DFT results

crystal; system; method; remark; result
α-cristobalite SiO2(101) with 4.9 F per nm²; etch step (*O)3SiF + CF3(g) → (*O)2SiF(CF3) + *O• (CF3• breaking the Si-O back bond, from the Si side), 1.63 nm² cell; transition-state theory on r²SCAN+rVV10; "this method missed its lab check on barriers; a lower path may exist; semilocal DFT tends to lower or remove radicals' barriers"; "log10 of the reaction rate per free site in s⁻¹ from the gas phase at 1 Torr and 25 °C -38.5; log10 of the reaction rate per free site in s⁻¹ from the gas phase at 1 Torr and 250 °C -21.1; log10 of the reaction rate per free site in s⁻¹ from the gas phase at 1 Torr and 600 °C -11.7; log10 of the rate constant in s⁻¹ for reaction from the adsorbed state at 25 °C -31.0; log10 of the rate constant in s⁻¹ for reaction from the adsorbed state at 250 °C -12.7"
(111)-oriented silicon in which every top surface atom carries one Cl atom; etch step (*Si)3SiCl + NH3(g) → (*Si)3Si(NH2) + HCl(g) (NH3 replacing Cl), 1.15 nm² supercell; transition-state theory on HSE06-D3(BJ)//r²SCAN+rVV10; r2SCAN+rVV10 missed its lab check on barriers; "log10 of the reaction rate per free site in s⁻¹ from the gas phase at 1 Torr and 25 °C -13.1; log10 of the reaction rate per free site in s⁻¹ from the gas phase at 1 Torr and 250 °C -6.9; log10 of the reaction rate per free site in s⁻¹ from the gas phase at 1 Torr and 600 °C -3.5; log10 of the rate constant in s⁻¹ for reaction from the adsorbed state at 25 °C -6.6"
a-Si3N4 surface model with 4.3 NH2 sites and 4.3 NH sites per nm²; etch step (*N)2(*NH)Si(NH2) + HF(g) → (*N)(*NH)SiF(NH2) + *NH (HF breaking the Si-N back bond (to *N)), Si site with initial Si-N bond lengths of 1.71, 1.71, 1.81 and 1.85 Å, cleavage of the 1.85 Å bond, 1.16 nm² surface cell; transition-state theory on RPBE//r²SCAN+rVV10; "r2SCAN+rVV10 missed its lab check on barriers; a higher saddle may lie on the way; its edge-sharing tetrahedra may be unusually reactive; one patch of a glass that a learned potential made; one site of one small amorphous model; the surface is metastable, as it has a lower form; this method's largest rise lies between other states"; "log10 of the reaction rate per free site in s⁻¹ from the gas phase at 1 Torr and 250 °C -5.6; log10 of the reaction rate per free site in s⁻¹ from the gas phase at 1 Torr and 600 °C -2.2; log10 of the rate constant in s⁻¹ for reaction from the adsorbed state at 25 °C -10.4; log10 of the rate constant in s⁻¹ for reaction from the adsorbed state at 250 °C -0.4; log10 of the rate constant in s⁻¹ for reaction from the adsorbed state at 600 °C 5.0"